First-principles data

We ran DFT-r2SCAN on an O atom (bonded to 2 In, 1 Ga and 1 Zn; 3.95 Å from the defect) at an O vacancy (charge 0; the missing O was bonded to 1 In, 1 Ga and 2 Zn; nearest metals In at 1.9 Å, Zn at 2.0 Å, Zn at 2.2 Å, Ga at 2.3 Å and Zn at 3.6 Å) in low-density a-InGaZnO4 model with ρ = 5.53 g·cm⁻³ (remark: such values missed their lab check; a learned potential made the glass) and found that its quadrupole coupling C_Q of ¹⁷O is 3.40 MHz and its field-gradient asymmetry η is 0.30.